Computed values

When As2 In3 Sb1 (No. 156) is calculated with PET-MAD-S 1.6 (machine-learned potential), the lowest optical-branch frequency at the BZ center (negative for an imaginary mode) is 37.05 cm⁻¹.
We ran DFT (PBE) on PbSiGe2 (P-4m2) and found that its volume is 27.0 Å3/atom.
We ran PET-OMAD-S+D3(BJ) (machine-learned potential) on MgCd2ZnS4 (I-4) and found that its enthalpy of formation is -0.92 eV/atom.
In experiments on Mn1 Pd1 (CuAuI type, P4/mmm), the ordered moment is 4.4 μB (for Mn, 298 K, neutron diffraction). When Mn1 Pd1 (No. 123) is calculated with DFT (PBEsol), the density of states within about 0.4 eV of the Fermi energy is 0.531 states/eV per atom, the max. Γ phonon freq. (computed cell) is 223.9 cm⁻¹ and the maximum atom-resolved spin moment is 3.637 μB.
We ran DFT (PBE) on ScMnNi4In2 (R-3m) (+1.5% biaxial strain in the (0001) plane, other dimensions held) and found that its net spin moment is 0.54 μB per atom.
When Mn2 Pb3 Sr2 Zn1 (No. 107) is calculated with DFT (PBEsol), the DOS at EF is 0.814 states/eV per atom, the spin polarisation near the Fermi level is -23.67 % and the maximum atom-resolved spin moment is 3.369 μB.
When ordered Sn0.2Si0.3Ge0.5 (No. 119) (-1.2% biaxial strain in the (001) plane) is calculated with vdW-DF (remark: doubtful), the elastic strain energy is 2.527 meV/atom.
We ran DFT-LDA on Hg3 S2 Se1 (No. 119) and found that its compression modulus is 64 GPa.